Compound; System; Method; Remark; Mean Bader charge of the cations in cation layer 7 from the higher-vacuum-level face [e]; Mean Bader charge of the cations in cation layer 8 from the higher-vacuum-level face [e]
free-standing (112) slab of tetragonal (P42/nmc) HfO2 with 8 cation layers; hkl for a 3.6 × 3.6 × 5.2 Å cell, ε_biax = +1.5%, bare; r²SCAN+rVV10; "not checked against measurements; it may have no barrier to the lower form; only metastable"; 2.68; 2.56